First-principles data

According to hybrid DFT (HSE06), cubic LaNi2 in Fd-3m (at the lattice parameters of LaRh2) has a degree of spin polarisation around E_F of 2.30 % and a maximum local spin moment of 0.659 Bohr magnetons. At the PET-OMat-S+D3(BJ) (machine-learned potential) level, cubic BaIBr in F-43m shows a volume of 42.6 Å³ per atom. According to DFT (LDA), hexagonal RbAcS2 in P6_3/mmc has a directionally averaged hole effective mass (harmonic mean) of 2.257 m_e. At the hybrid DFT (HSE06) level, Zn2PdNi in P4/mmm shows a C44 of 99.62 GPa, a Poisson's ratio (Hill) of 0.293, a longitudinal acoustic velocity (polycrystalline average) of 5.092 km s⁻¹, a v_t (polycrystal) of 2.756 km s⁻¹ and a Debye temperature from elastic constants of 388.8 K. At the rigid-ion Morse (force field) level, orthorhombic SnO2 in Pbca (+0.5% (001) biaxial strain) (remark: doubtful: this method may have relaxed the cell to another structure than the given one) shows a min. optical phonon freq. at Γ (imag. as negative) of 68.88 cm-1. At the DFT (r2SCAN) level, trigonal Co2Al2Si in P-3m1 (-2% [0001] uniaxial strain) shows a lattice parameter along the a axis of 3.876 Å, a length of lattice vector c of 4.808 Å, a crystallographic density D_x of 5.307 g/cc, an average nearest-neighbor distance of 2.352 Å, a distance from aluminum to the closest atom in its first coordination shell of 2.379 Å and a longest Al bond length in the first coordination shell of 2.819 Å. At the DFT (r2SCAN) level, trigonal RbTlHfF6 in P312 (at the lattice parameters of CsTlHfF6) (remark: without LO-TO splitting) shows a highest Γ-point phonon frequency of 566 cm-1. At the hybrid DFT (HSE06) level, Ca3WO6 in C2/m (-3% uniaxial strain along [100]) shows a calculated minimum direct band gap of 4.664 eV. At the HSEsol level, tetragonal MoPd2 in I4/mmm (at the lattice parameters of TaPd2) shows a near-Fermi-level density of states (DOS, window half-width ≈ 0.2 eV) of 0.557 states/eV per atom and a mean carrier speed at the Fermi energy of 2.835 10⁵ m/s. At the DFT (LDA) level, LaAg2Al3 in P6/mmm shows a near-Fermi-level density of states (DOS, window half-width ≈ 0.2 eV) of 0.293 states/eV per atom. According to DFT (PBEsol), monoclinic ordered Sc3SiTe0.5Se1.5 in C2 (remark: doubtful: it relaxed to a cell whose proportions differ from the given one's by over 8%) has a longitudinal acoustic velocity (polycrystalline average) of 5.712 km s⁻¹, a v_t (polycrystal) of 3.348 km s⁻¹ and a Debye temperature from elastic constants of 403.7 K. At the DFT (PBEsol) level, tetragonal MnFe2Pd in I4/mmm (remark: not the ground state) shows a C33 of 248.4 GPa, a C44 of 77.98 GPa and a maximum local spin moment of 3.295 Bohr magnetons.